DFT results

## surface reaction Rh(acac)3(ads) → Rh(acac)2(ads) + acac(ads) on Rh(111) at an initial B coverage of 23.5 nm⁻², 1.57 nm² cell, acac: acetylacetonate
harmonic transition-state theory on RPBE//rev-vdW-DF2 results
remark: the surface itself rearranges; the layer has a lower arrangement that the search missed; the search may have missed a lower arrangement of the layer; DFT didn't follow the whole path; may be too fast, as any rise to the separated fragments isn't counted; the reactant is unbound in this method, so this means little
log10 of the forward rate constant in s⁻¹ (200 °C): -3.1
log10 of the forward rate constant in s⁻¹ (300 °C): -0.3
log10 of the forward rate constant in s⁻¹ (400 °C): 1.7

## H elimination from Mo((CH3)3CN)2Cl2* to Mo(CH3C(CH2)(CH3)N)((CH3)3CN)Cl2* + H* on the Si-covered (11.4 per nm²) (110) face of molybdenum, supercell area of 1.75 nm²
harmonic transition-state theory on rev-vdW-DF2 results
remark: this method missed its lab check on clean surfaces' barriers; the surface itself rearranges; an adsorbed state may be short-lived; may be too fast, as any rise to the separated fragments isn't counted
log10 of the forward rate constant in s⁻¹ (200 °C): -4.8
log10 of the forward rate constant in s⁻¹ (300 °C): -1.8
log10 of the forward rate constant in s⁻¹ (400 °C): 0.3

## the reaction TaCl5* + Si* → TaCl4* + SiCl* on Si-terminated TaSi2(10-12) precovered with 11.8 Si per nm², 1.53 nm² cell
harmonic transition-state theory on RPBE//rev-vdW-DF2 results
remark: a ligand has nearly left the adsorbed molecule; the surface itself rearranges; may be too fast, as any rise to the separated fragments isn't counted
log10 of the forward rate constant in s⁻¹ (200 °C, per site at unit coverages): 6.7
log10 of the forward rate constant in s⁻¹ (300 °C, per site at unit coverages): 7.8
log10 of the forward rate constant in s⁻¹ (400 °C, per site at unit coverages): 8.5

## SiH4* → SiH3* + H* on the Si-terminated tetragonal MoSi2(112) surface with 9.7 CO/nm² preadsorbed, supercell area of 1.24 nm²
harmonic transition-state theory on r2SCAN+rVV10//rev-vdW-DF2 results
remark: the same calculation in rev-vdW-DF2 missed its lab check on clean surfaces' barriers; the surface itself rearranges; an adsorbed state may be short-lived; the layer has a lower arrangement that the search missed; may include a further rebuilding of the surface
log10 of the forward rate constant in s⁻¹ (200 °C): -22.7
log10 of the forward rate constant in s⁻¹ (300 °C): -16.7
log10 of the forward rate constant in s⁻¹ (400 °C): -12.5